Computed values

Within DFT (LDA), FeAsF6 (R-3) (remark: not the ground state) is found to have a calculated band gap Eg of 0.00 eV.
Sc4NS3 (Cmmm) was studied in DFT (PBEsol), where its calculated band gap Eg equals 0.00 eV.
CsMgAgS2 (Cmme) was studied in DFT (LDA) (remark: doubtful: the result may owe much to the strain of another method's geometry), where its calculated band gap Eg equals 2.20 eV.
Within CAM-B3LYP, ordered RbKSe0.5S0.5 (Pmn2_1) (biaxially strained by +1% in the (010) plane, cell otherwise fixed) is found to have a calculated band gap Eg of 5.64 eV.